First-principles data

Q: What does HSE06 give for RbLiSe in P-6m2 (remark: doubtful)?
A: The hole mass (harmonic mean over directions) is 0.992 m_e.

Task: estimate the r2SCAN result for SrAs2Se3S in #1.
Answer: calculated band gap 1.3 eV